formula  space group  experiment  theory  remark  result
Rh10Pt2As3  Cmmm, no. 65  -  DFT-r2SCAN  the magnetic order is undecided  highest magnetic moment on any atom 0.24 Bohr magnetons; spontaneous magnetization 0.05 T; absolute spin polarisation at the Fermi level 17 %; magnetic energy difference ΔE = E_other − EFM (lowest-energy other order) 0.0 meV per magnetic atom
Co(VO)2(PO4)2·4H2O  I4/m  -  r2SCAN+U  the magnetic order is undecided  highest magnetic moment on any atom 2.62 Bohr magnetons; spontaneous magnetization 0.00 T; magnetic energy difference ΔE = E_other − EFM (lowest-energy other order) 0.0 meV per magnetic atom
Sr2CrMoO6  P2_1/c, no. 14  -  r2SCAN+U  -  highest magnetic moment on any atom 2.31 Bohr magnetons; spontaneous magnetization 0.19 T; magnetic energy difference ΔE = E_other − EFM (lowest-energy other order) -77 meV per magnetic atom
ZrTaNbTe6  P312, no. 149  -  r2SCAN+D4  -  highest magnetic moment on any atom 0.57 Bohr magnetons; spontaneous magnetization 0.00 T; absolute spin polarisation at the Fermi level 0.0 %; magnetic energy difference ΔE = E_other − EFM (lowest-energy other order) -6 meV per magnetic atom
MnFeIr4  P4/mmm  -  DFT-r2SCAN  -  highest magnetic moment on any atom 3.42 Bohr magnetons; spontaneous magnetization 0.00 T; absolute spin polarisation at the Fermi level 0.0 %; magnetic energy difference ΔE = E_other − EFM (lowest-energy other order) -250 meV per magnetic atom
EuRhO3  Pnma  -  DFT-r2SCAN  -  highest magnetic moment on any atom 6.08 Bohr magnetons; spontaneous magnetization 1.18 T
Ca4Mn3O7  R-3m, no. 166  -  r2SCAN+U  -  highest magnetic moment on any atom 4.32 Bohr magnetons; spontaneous magnetization 0.00 T; magnetic energy difference ΔE = E_other − EFM (lowest-energy other order) -8 meV per magnetic atom
Fe2ZnN  P6_3/mmc, no. 194  -  DFT-PBE  -  highest magnetic moment on any atom 1.18 Bohr magnetons; spontaneous magnetization 0.00 T; absolute spin polarisation at the Fermi level 0.0 %; magnetic energy difference ΔE = E_other − EFM (lowest-energy other order) -37 meV per magnetic atom
KBaFeH6  F-43m, no. 216  -  DFT-r2SCAN  the magnetic order is undecided  highest magnetic moment on any atom 0.89 Bohr magnetons; spontaneous magnetization 0.10 T; absolute spin polarisation at the Fermi level 100 %; magnetic energy difference ΔE = E_other − EFM (lowest-energy other order) 1 meV per magnetic atom
CoZn  Pm-3m  -  DFT-PBE  -  highest magnetic moment on any atom 0.69 Bohr magnetons; spontaneous magnetization 0.31 T; absolute spin polarisation at the Fermi level 88 %; magnetic energy difference ΔE = E_other − EFM (lowest-energy other order) 10 meV per magnetic atom
EuIr3Si2  Imma  -  DFT-PBE  -  highest magnetic moment on any atom 6.59 Bohr magnetons; spontaneous magnetization 0.77 T; absolute spin polarisation at the Fermi level 64 %; magnetic energy difference ΔE = E_other − EFM (lowest-energy other order) 12 meV per magnetic atom
Gd2Ni3B6  Cmmm, no. 65  -  DFT-r2SCAN  -  highest magnetic moment on any atom 6.99 Bohr magnetons; spontaneous magnetization 1.48 T; absolute spin polarisation at the Fermi level 31 %; magnetic energy difference ΔE = E_other − EFM (lowest-energy other order) 12 meV per magnetic atom
Na5Cu2Cl8  Immm, no. 71  -  r2SCAN+rVV10  -  highest magnetic moment on any atom 0.50 Bohr magnetons; spontaneous magnetization 0.04 T; magnetic energy difference ΔE = E_other − EFM (lowest-energy other order) 2 meV per magnetic atom
Co4BP  P-6, no. 174  -  DFT-r2SCAN  -  highest magnetic moment on any atom 1.35 Bohr magnetons; spontaneous magnetization 0.83 T; absolute spin polarisation at the Fermi level 11 %; magnetic energy difference ΔE = E_other − EFM (lowest-energy other order) 64 meV per magnetic atom
MnTa2O6  P-31m  -  DFT-PBE  -  highest magnetic moment on any atom 4.21 Bohr magnetons; spontaneous magnetization 0.00 T; magnetic energy difference ΔE = E_other − EFM (lowest-energy other order) -13 meV per magnetic atom
Fe2O3 (ferric oxide)  C2/m, no. 12  Fe2O3 (maghemite (γ)): saturation magnetisation 0.511 T (297 K); Fe2O3 (α, corundum, R-3c): ordered moment 5 μB (for Fe)  r2SCAN+U  -  highest magnetic moment on any atom 3.91 Bohr magnetons; spontaneous magnetization 0.00 T; magnetic energy difference ΔE = E_other − EFM (lowest-energy other order) -254.7 meV per magnetic atom